1. CaHf3N4 (space group P6_3/mmc, #194): r2SCAN states at Fermi level with spin-orbit coupling 0.19 per eV per atom, cohesive energy with spin-orbit coupling 6.76 eV/atom